crystal  space group  system  theory  result
VNbO₄  C2/m  -  GAM  electronic density of states near the Fermi level (within about 0.4 eV) 0.497 states/eV per atom; degree of spin polarisation around EF 99.95 %; highest spin magnetic moment among all atomic sites 1.880 μ_B
La3Ni2N3SbP  Cmcm  -  r²SCAN+rVV10  electronic density of states near the Fermi level (within about 0.4 eV) 0.315 states/eV per atom
SrMg₄La  F4̄3m  Oᵢ× defect, supercell of 24 atoms  v2-sregTM  electronic density of states near the Fermi level (within about 0.4 eV) 0.790 states/eV per atom
NaBa₃Ru₂O₉  P3̄m1  Na_Ba× defect (site 1 of 2), supercell of 30 atoms  rMS-RPBEl  electronic density of states near the Fermi level (within about 0.4 eV) 0.601 states/eV per atom
CoAgCu₅  I4mm  -  DFT-PBEsol  electronic density of states near the Fermi level (within about 0.4 eV) 0.563 states/eV per atom; degree of spin polarisation around EF -49.61 %; highest spin magnetic moment among all atomic sites 1.624 μ_B
Ni₇Zn₃  C2/m  -  optB86b-vdW  electronic density of states near the Fermi level (within about 0.4 eV) 1.072 states/eV per atom; degree of spin polarisation around EF -23.51 %; highest spin magnetic moment among all atomic sites 0.301 μ_B
Ni₇LiCu₄  Pmm2  -  DFT-HSE06  electronic density of states near the Fermi level (within about 0.4 eV) 0.308 states/eV per atom; degree of spin polarisation around EF -26.54 %; highest spin magnetic moment among all atomic sites 0.890 μ_B
Pt₂NiGa  P4/mmm  -  DFT-PBEsol  electronic density of states near the Fermi level (within about 0.4 eV) 0.827 states/eV per atom
SrMg₅Y₄  P4/mmm  Hf_Y defect (next to 8 Mg and 6 Y), 1 in every 16 substituted  MVS  electronic density of states near the Fermi level (within about 0.4 eV) 0.799 states/eV per atom
La3AlO  Pm-3m  S substituting for O, 1 in 8  DFT-r2SCAN  electronic density of states near the Fermi level (within about 0.4 eV) 0.671 states/eV per atom
NbIr3  Pm-3m  -  DFT-HSE06  electronic density of states near the Fermi level (within about 0.4 eV) 0.262 states/eV per atom
hcp ruthenium  -  -  DFT-PBEsol  electronic density of states near the Fermi level (within about 0.4 eV) 0.768 states/eV per atom
SnGe2  Cm  Sb substituting for Sn (next to 1 Ge and 3 Sn), 1 in 12  AM05  electronic density of states near the Fermi level (within about 0.4 eV) 0.205 states/eV per atom
Pt₂Sn₃  P6₃/mmc  Ge_Pt defect, 25% Ge substitution  DFT-r2SCAN  electronic density of states near the Fermi level (within about 0.4 eV) 0.384 states/eV per atom
HfZrTi2Si8  Pm  W substituting for Ti (site 1 of 2), 1 in 4  DFT-PBEsol  electronic density of states near the Fermi level (within about 0.4 eV) 0.367 states/eV per atom
Mn₂ZnGa  Fm3̄m  Fe_Mn defect, 1 in every 16 substituted  DFT-r2SCAN  electronic density of states near the Fermi level (within about 0.4 eV) 0.467 states/eV per atom; degree of spin polarisation around EF -35.00 %; total spin moment per cell 56.53 μ_B; highest spin magnetic moment among all atomic sites 3.749 μ_B
SrCuO2  Cmcm  -  r²SCAN+rVV10  electronic density of states near the Fermi level (within about 0.4 eV) 0.173 states/eV per atom
AgAl₅  P3̄m1  Si_Al defect (site 1 of 3), 1 in every 20 substituted  TM  electronic density of states near the Fermi level (within about 0.4 eV) 0.385 states/eV per atom
Ni  Fm-3m  W substituting for Ni, 3.7% W  PBEsol+SOC  electronic density of states near the Fermi level (within about 0.4 eV) 1.477 states/eV per atom; total spin moment per cell 11.43 μ_B; highest spin magnetic moment among all atomic sites 0.581 μ_B; magnitude of the largest atomic orbital magnetic moment 0.044 μ_B
EuCuSb  P6₃/mmc  -  HSE12  electronic density of states near the Fermi level (within about 0.4 eV) 0.044 states/eV per atom; degree of spin polarisation around EF 79.61 %; highest spin magnetic moment among all atomic sites 6.982 μ_B
TaW₃S₃Se₅  Pm  Se_S× defect (site 1 of 3), supercell of 24 atoms  r²SCAN-L  electronic density of states near the Fermi level (within about 0.4 eV) 0.288 states/eV per atom
Zn2Au10Ga9Sb9  P3  far pair  DFT-HSE06  electronic density of states near the Fermi level (within about 0.4 eV) 0.306 states/eV per atom
Zr₁₀Ga₃Bi₃  P6̄2m  Bi_Zr× defect (next to 3 Bi, 2 Ga and 10 Zr), supercell of 32 atoms  DFT-HSE06  electronic density of states near the Fermi level (within about 0.4 eV) 0.498 states/eV per atom
MgLa₂Zn₃In₄  C222  Ge_In defect (site 2 of 3), 1 in every 12 substituted  DFT (LDA)  electronic density of states near the Fermi level (within about 0.4 eV) 0.336 states/eV per atom
CuGePSe  R3m  Sb_Se defect, 1 in every 13 substituted  HISS  electronic density of states near the Fermi level (within about 0.4 eV) 0.124 states/eV per atom
ScVF₆  Fm3̄m  Vac_Sc× defect, supercell of 32 atoms  LDA+U  electronic density of states near the Fermi level (within about 0.4 eV) 0.136 states/eV per atom; degree of spin polarisation around EF 100 %; total spin moment per cell 5 μ_B; highest spin magnetic moment among all atomic sites 1.881 μ_B
K3ScTa2O9  P-3m1  W substituting for Ta, 25% W  WC  electronic density of states near the Fermi level (within about 0.4 eV) 0.478 states/eV per atom
W3Mo5  P4mm  -  HSE12  electronic density of states near the Fermi level (within about 0.4 eV) 0.353 states/eV per atom
Ba₂TaRuO₆  P4/mmm  P_O defect (next to 2 Ta), 1 in every 24 substituted  DFT-r2SCAN  electronic density of states near the Fermi level (within about 0.4 eV) 0.240 states/eV per atom; degree of spin polarisation around EF -65.50 %; total spin moment per cell 5 μ_B; highest spin magnetic moment among all atomic sites 0.805 μ_B
alpha-tin monoxide  -  Mo_Sn defect, 1 in every 16 substituted  DFT-r2SCAN  electronic density of states near the Fermi level (within about 0.4 eV) 0.078 states/eV per atom; degree of spin polarisation around EF 72.18 %; total spin moment per cell 3.94 μ_B
Sc₆In₂N  Fm3̄m  Krᵢ× defect, supercell of 36 atoms  BEEF-vdW  electronic density of states near the Fermi level (within about 0.4 eV) 0.841 states/eV per atom
SnCoGe  F4̄3m  -  DFT-r2SCAN  electronic density of states near the Fermi level (within about 0.4 eV) 0.564 states/eV per atom